r2SCAN+U gives Sr3CoO5 (space group P63mc) a maximum on-site magnetic moment of 2.93 μ_B, a saturation magnetization of 0.00 T and a FM stabilisation energy against the most favourable competing order of -10 meV per magnetic atom.

DFT (PBE) gives Hf4Os5Ga (space group R-3m) a calculated band gap of 0.0 eV.